At the DFT-PBE level, a (100) slab of LaCuOTe (space group P4/nmm) (4.2 Å slab) shows a mean distance to the nearest neighbour of 2.383 Å, a distance between the film's outermost nuclei of 3.350 Å and a shortest distance between two atoms of 2.255 Å.

At the DFT-PBEsol level, a (10-10) slab of tungsten nitride (WN) (space group P63/mmc) (4.9 Å slab) shows a mean distance to the nearest neighbour of 2.105 Å, a distance between the film's outermost nuclei of 3.692 Å and a shortest distance between two atoms of 2.105 Å.

At the DFT-PBE level, a (100) slab of FePCl (space group Pmn21) (5.0 Å slab) (remark: doubtful) shows a mean distance to the nearest neighbour of 2.130 Å, a distance between the film's outermost nuclei of 3.664 Å and a shortest distance between two atoms of 2.054 Å.

According to DFT-PBE, a (100) slab of InBi intermetallic (space group P4/nmm) (9.9 Å slab) has a mean distance to the nearest neighbour of 3.140 Å, a distance between the film's outermost nuclei of 7.313 Å and a shortest distance between two atoms of 3.123 Å.

At the DFT-PBEsol level, a (110) slab of V2WTi intermetallic (space group Fm-3m) (8.7 Å slab) shows a mean distance to the nearest neighbour of 2.545 Å, a distance between the film's outermost nuclei of 6.587 Å and a shortest distance between two atoms of 2.494 Å.

According to r2SCAN+D3(BJ), a 2D sheet of zirconium tin sulfide (ZrSnS4) (space group P2/m) (1-layer-thick film) has a mean distance to the nearest neighbour of 2.556 Å, a height between the outermost atoms of 2.917 Å, a lattice constant a of 3.656 Å and a lattice constant b of 6.412 Å.

According to PBE+D3(BJ), a 2D sheet of 3R-NbS2 (space group R3m) (2-layer) has a mean distance to the nearest neighbour of 2.467 Å, a height between the outermost atoms of 9.065 Å and a mean spacing of the layers of 5.928 Å.

At the DFT-PBE level, a (001) slab of rock-salt SrO (10.4 Å slab) shows a mean distance to the nearest neighbour of 2.518 Å, a distance between the film's outermost nuclei of 7.740 Å and a shortest distance between two atoms of 2.505 Å.

At the DFT-PBEsol level, a (110) slab of Cs2SnBr2I4 (space group Imm2) (19.8 Å slab) shows a mean distance to the nearest neighbour of 3.005 Å, a distance between the film's outermost nuclei of 16.62 Å and a shortest distance between two atoms of 2.626 Å.

According to DFT-PBEsol, the (11-20) surface of InGaSbAs (space group R3m) (4.3 Å film) has a mean distance to the nearest neighbour of 2.519 Å, a distance between the film's outermost nuclei of 2.807 Å and a shortest distance between two atoms of 2.443 Å.

According to DFT-PBEsol, the (010) surface of IrPtSi2 (space group Pmc21) (6.0 Å film) has a mean distance to the nearest neighbour of 2.318 Å, a distance between the film's outermost nuclei of 5.978 Å and a shortest distance between two atoms of 2.296 Å.

At the DFT-PBEsol level, a (110) slab of tantalum phosphide (TaP) (space group I41md) (7.0 Å slab) shows a mean distance to the nearest neighbour of 2.445 Å, a distance between the film's outermost nuclei of 6.129 Å and a shortest distance between two atoms of 2.365 Å.

According to DFT-PBEsol, a (110) slab of AgCuIn6 intermetallic (space group C2/m) (11.7 Å slab) has a mean distance to the nearest neighbour of 2.712 Å, a distance between the film's outermost nuclei of 10.04 Å and a shortest distance between two atoms of 2.609 Å.

At the DFT (r2SCAN) level, the (110) surface of chalcopyrite MgSiAs2 (space group I-42d) (4.2 Å film) shows a mean distance to the nearest neighbour of 2.329 Å, a distance between the film's outermost nuclei of 3.164 Å and a shortest distance between two atoms of 2.235 Å.

According to DFT-PBEsol, a (010)-oriented film of MgIn2 intermetallic (approximately 9 Å in thickness, {001}-oriented in the parent tetragonal frame, aluminum in place of the outermost indium) has a mean distance to the nearest neighbour of 2.896 Å, a height between the outermost atoms of 6.363 Å and a distance from a replaced site to the nearest atom of the rest of the film of 2.927 Å.

At the PBE+D3(BJ) level, a 2D sheet of arsenolamprite (As) (1-layer-thick film) shows a mean distance to the nearest neighbour of 2.474 Å, a height between the outermost atoms of 2.414 Å, a lattice constant a of 3.713 Å and a lattice constant b of 4.473 Å.

According to DFT-PBEsol, a (100) slab of barium lead arsenide (Ba2PbAs2) (space group Cmc21) (6.7 Å slab) has a mean distance to the nearest neighbour of 2.931 Å, a distance between the film's outermost nuclei of 5.730 Å and a shortest distance between two atoms of 2.711 Å.

According to DFT-PBEsol, a (100) slab of alpha-TiO (space group C2/m) (5.3 Å slab) has a mean distance to the nearest neighbour of 1.896 Å, a distance between the film's outermost nuclei of 4.204 Å and a shortest distance between two atoms of 1.837 Å.

At the DFT-PBEsol level, a (010) slab of Cu2ClBr (space group Pmc21) (19.8 Å slab) shows a mean distance to the nearest neighbour of 2.310 Å, a distance between the film's outermost nuclei of 18.04 Å and a shortest distance between two atoms of 2.248 Å.

At the DFT (LDA) level, the (001) surface of rutile VO2 (space group P42/mnm) (5.4 Å film) shows a mean distance to the nearest neighbour of 1.779 Å, a distance between the film's outermost nuclei of 4.267 Å and a shortest distance between two atoms of 1.741 Å.

At the DFT-PBE level, a (11-20) slab of GeSnC2 (space group R3m) (6.8 Å slab) shows a mean distance to the nearest neighbour of 1.771 Å, a distance between the film's outermost nuclei of 5.835 Å and a shortest distance between two atoms of 1.313 Å.

At the PBE+D3(BJ) level, a sheet of GeS2 (space group P42/nmc) (2 layers) shows a mean distance to the nearest neighbour of 2.247 Å, a height between the outermost atoms of 8.319 Å and a mean spacing of the layers of 5.468 Å.

According to PBE+D3(BJ), a sheet of beta-PbO (space group Pbcm) (2 layers) has a mean distance to the nearest neighbour of 2.250 Å, a height between the outermost atoms of 8.638 Å and a mean spacing of the layers of 5.914 Å.

At the DFT-PBE level, a (10-10) slab of titanium niobium carbide (TiNbC2) (space group R-3m) (3.6 Å slab) shows a mean distance to the nearest neighbour of 2.055 Å, a distance between the film's outermost nuclei of 2.309 Å and a shortest distance between two atoms of 2.040 Å.